DFT results

When trigonal Y2ZrRh3 (10-10) (P-3m1) (thickness t = 4.1 Å) is calculated with GGA-PBEsol, the workfunction is 3.1 eV. We ran HISS on orthorhombic Au2Ag (Pnma) and found that its near-Fermi-level density of states (DOS, window half-width ≈ 0.4 eV) is 0.219 states/eV per atom.